Calculated properties

We ran a mean-field microkinetic model on optB88-vdW//rev-vdW-DF2 (worse than guessing on published processes) on Mo(321) surface under thermal ALD of Mo with Mo(CO)₆, O₃ and H₂ supplied in turn (doses: 10 Pa for 2 s then 100 Pa for 10 s then 100 Pa for 10 s, with 5 s purges) (remark: this model missed its lab check; every site acts as a step edge in the model; the model has no sink for the precursor's carbon, so any that stays limits growth; saturation is unsure, as dense layers rebuild the surface; unlimited, CVD-like growth from an endless supply of gas, with solid C favoured) and found that its net Mo atom uptake per ALD cycle at 400 °C is 9000 atoms/nm².
We ran a mean-field microkinetic model on RPBE//rev-vdW-DF2 (worse than guessing on published processes) on thermal atomic layer deposition of MoSi₂ from MoOCl₄ followed by Si₃H₈ on the Mo/Si-terminated (110) surface of tetragonal MoSi₂ (doses: 10 Pa for 2 s then 100 Pa for 10 s, with 5 s purges) (remark: this model missed its lab check; some by-products' volatility is assumed; no growth of MoSi2, with solid SiO2 favoured; that may be false, as this functional puts deposition too far uphill; the amount may depend on the film's assumed reach) and found that its net Mo atom uptake per ALD cycle at 100 °C is 0.00 atoms/nm² and its net Si atom uptake per ALD cycle at 100 °C is 0.00 atoms/nm².